DFT results

Calculations on an O atom (bonded to 1 In and 2 Ga; 3.40 Å from the defect) at an O vacancy (charge +2; the missing O was bonded to 1 In and 2 Zn; nearest metals In at 2.2 Å, Zn at 2.4 Å, Zn at 2.5 Å, Ga at 2.7 Å and Ga at 2.8 Å) in InGaZnO4 (amorphous) with r2SCAN (remark: not checked against measurements; a learned potential made the glass; without the cell's charged background, about 0.2 eV higher per unit of positive charge; with the core hole its sign may differ) yield a ΔEB(O 1s, initial state) with respect to the pristine-film O average of 0.21 eV and a ΔEB(O 1s, initial state) with respect to the same site in the defect-free cell of 0.04 eV.